When Ru replacing Hf (Ru_Hf) in HfO₂ (space group Pca2₁) is calculated with r2SCAN with HSE06 band edges (remark: less sure for a partly filled d or f shell; a charge may not be stable; the carriers may be the host's own; the host's gap may be too narrow), the ε(3+/2+) − E_v is 0.29 eV and the E_c − ε(3+/2+) is 5.80 eV.
When Ir replacing Si (Ir_Si) in 4H-SiC (Si_h site, net magnetic moment 1 μB when the charge is 0 and 2 μB when it is -1) is calculated with DFT-r2SCAN (remark: this method missed its lab check), the ε(0/-) − E_v is 1.98 eV and the E_c − ε(0/-) is 0.63 eV.
We ran DD-r2SCAN on S replacing N (S_N) in β-Si₃N₄ (space group P6₃/m) (at the N site with 3 Si neighbors (average distance 1.74 Å), spin moment 1 μB in the -2 charge state and 0 μB in the -3 charge state, with the -2 charge state in a metastable structure) (remark: it has rearranged away from the named sites; one charge is never the lowest (negative U)) and found that its ε(2-/3-) − E_v is 4.81 eV and its E_c − ε(2-/3-) is 2.14 eV.